compound; symmetry; system; method; remark; result
VSe2; -; sheet; DFT (PBE); doubtful; "density of states within about 0.2 eV of the Fermi level 0.496 states/eV per atom; spin polarisation near the Fermi level -11.59 %; largest spin moment on one atom 0.685 μB"
HfCo₂; Fd3̄m, cubic; -; DFT (PBEsol); -; "density of states within about 0.2 eV of the Fermi level 1.326 states/eV per atom; spin polarisation near the Fermi level -0.14 %; largest spin moment on one atom 0.237 μB"
PtPdGe₂; Pmc2₁, orthorhombic; -; DFT (PBE); -; density of states within about 0.2 eV of the Fermi level 0.278 states/eV per atom
Bi₂FeAlO₆; Fm3̄m, cubic; -; DFT (r2SCAN); doubtful; "density of states within about 0.2 eV of the Fermi level 0.405 states/eV per atom; largest spin moment on one atom 0.874 μB"